clean Si<sub>0.5</sub>Ge<sub>0.5</sub>(100)-p(2×2) with asymmetric dimers after uptake of 6.5 Cl/nm², removal of one surface atom as SiCl(g), 1.23 nm² supercell | rev-vdW-DF2//r²SCAN+rVV10 (remark: not checked against measurements; an upper bound; one random arrangement of the alloy) | ΔE<sub>removal</sub> at the most favorable site found, with any ligands drawn from the surface 4.82 eV
Si(111) surface with every top-layer Si capped by one OH, after 7.8 OH per nm² are exchanged for Cl, removal of one surface atom as SiCl2(g), 1.15 nm² supercell | HSE06//r²SCAN+rVV10 (remark: not checked against measurements; an upper bound) | ΔE<sub>removal</sub> at the most favorable site found, with any ligands drawn from the surface 5.54 eV
diamond(100)-(2×1), with one H on each dimer atom, after replacing 7.9 H per nm² by Cl, removal of one surface atom as CCl(g), 1.01 nm² cell | rev-vdW-DF2//r²SCAN+rVV10 (remark: not checked against measurements; an upper bound) | ΔE<sub>removal</sub> at the most favorable site found, with any ligands drawn from the surface 9.13 eV
initially bare m-WO<sub>3</sub>(001) after adsorption of 5.5 HF/nm², removal of one surface atom as H2O(g), 1.08 nm² supercell | RPBE//r²SCAN+rVV10 (remark: not checked against measurements; an upper bound) | ΔE<sub>removal</sub> at the most favorable site found, with any ligands drawn from the surface 0.75 eV
initially clean Ag(111) after adsorption of 4.6 F atoms per nm², removal of one surface atom as Ag(g), 0.86 nm² supercell | r²SCAN+rVV10 (remark: not checked against measurements; an upper bound) | ΔE<sub>removal</sub> at the most favorable site found, with any ligands drawn from the surface 3.67 eV
initially bare α-Al<sub>2</sub>O<sub>3</sub>(1-102) with 1.6 × 10¹⁴ O atoms/cm² each replaced by 2 Br, removal of one surface atom as AlBr3(g), 1.22 nm² supercell | HSE06//r²SCAN+rVV10 (remark: not checked against measurements; a rebuilt layer, which a real surface needn't reach; an upper bound) | ΔE<sub>removal</sub> at the most favorable site found, with any ligands drawn from the surface 3.44 eV
7.2 O per nm² adsorbed on fully Cl-capped Ge(111) (one Cl on every topmost Ge), removal of one surface atom as GeCl(g), 1.25 nm² supercell | RPBE//r²SCAN+rVV10 (remark: not checked against measurements; a rebuilt layer, which a real surface needn't reach; an upper bound) | ΔE<sub>removal</sub> at the most favorable site found, with any ligands drawn from the surface 3.16 eV
HCl-covered 4H-SiC(11-20) (7.5 HCl per nm², starting from the bare surface), removal of one surface atom as SiCl(g), 1.07 nm² supercell | rev-vdW-DF2//r²SCAN+rVV10 (remark: not checked against measurements; an upper bound) | ΔE<sub>removal</sub> at the most favorable site found, with any ligands drawn from the surface 8.09 eV
In<sub>0.5</sub>Ga<sub>0.5</sub>As (110) surface, bare before adsorption, with 12.3 × 10¹⁴ Cl atoms/cm² adsorbed, removal of one surface atom as InCl3(g), 1.46 nm² supercell | HSE06//r²SCAN+rVV10 (remark: not checked against measurements; a rebuilt layer, which a real surface needn't reach; an upper bound; the alloy is an ordered stand-in) | ΔE<sub>removal</sub> at the most favorable site found, with any ligands drawn from the surface 2.34 eV
initially clean Ir(100) after adsorption of 3.4 O atoms per nm², removal of one surface atom as IrO3(g), 1.18 nm² supercell | RPBE//r²SCAN+rVV10 (remark: not checked against measurements; an upper bound) | ΔE<sub>removal</sub> at the most favorable site found, with any ligands drawn from the surface 4.56 eV
initially clean Rh(111) after adsorption of 4.0 Br atoms per nm², removal of one surface atom as RhBr3(g), 0.75 nm² supercell | rev-vdW-DF2//r²SCAN+rVV10 (remark: not checked against measurements; an upper bound; its electronic state is in doubt; r2SCAN+rVV10's magnetism here may be an artefact) | ΔE<sub>removal</sub> at the most favorable site found, with any ligands drawn from the surface 8.25 eV
GaN(10-10) terminated by one NH<sub>2</sub> per top Ga and one H per top N, after NH<sub>2</sub>→Cl substitution of 4.1 per nm², removal of one surface atom as GaCl3(g), 0.99 nm² supercell | HSE06//r²SCAN+rVV10 (remark: not checked against measurements; an upper bound) | ΔE<sub>removal</sub> at the most favorable site found, with any ligands drawn from the surface 8.88 eV
O-covered CoSi<sub>2</sub>(111), Si-Co-Si trilayer terminated (8.2 O per nm², starting from the bare surface), removal of one surface atom as SiO(g), 1.10 nm² supercell | RPBE//r²SCAN+rVV10 (remark: not checked against measurements; a rebuilt layer, which a real surface needn't reach; an upper bound) | ΔE<sub>removal</sub> at the most favorable site found, with any ligands drawn from the surface 2.44 eV
initially bare rutile GeO2(110), after adsorbing 1.9 HF per nm², removal of one surface atom as H2O(g), 1.07 nm² cell | RPBE//r²SCAN+rVV10 (remark: not checked against measurements; an upper bound; sensitive to the slab's thickness) | ΔE<sub>removal</sub> at the most favorable site found, with any ligands drawn from the surface 2.85 eV
reconstructed α-cristobalite SiO<sub>2</sub>(101) bearing NH<sub>2</sub>, after substitution of 4.9 NH<sub>2</sub>/nm² by F, removal of one surface atom as SiF4(g), 1.63 nm² supercell | r²SCAN+rVV10 (remark: not checked against measurements; a rebuilt layer, which a real surface needn't reach; an upper bound; the surface is metastable, as it has a lower form) | ΔE<sub>removal</sub> at the most favorable site found, with any ligands drawn from the surface 7.99 eV
HCl-covered hexagonal La<sub>2</sub>O<sub>3</sub>(0001) (5.8 HCl per nm², starting from the bare surface), removal of one surface atom as LaCl3(g), 1.20 nm² supercell | r²SCAN+rVV10 (remark: not checked against measurements; a rebuilt layer, which a real surface needn't reach; an upper bound) | ΔE<sub>removal</sub> at the most favorable site found, with any ligands drawn from the surface 6.11 eV